First-principles data

1. Y5Mg4Ru4 [I4/mmm]: DFT (r2SCAN) compression modulus 66 GPa
2. Cs2P2S6 [Immm]: r2SCAN+rVV10 compression modulus 12 GPa